DFT-r2SCAN run on Ni2Cu3 [P-3m1] finished: atomic volume = 11.0 Å^3/atom
DFT-r2SCAN run on Ag2IrGa [Fm-3m, No. 225] finished: atomic volume = 15.8 Å^3/atom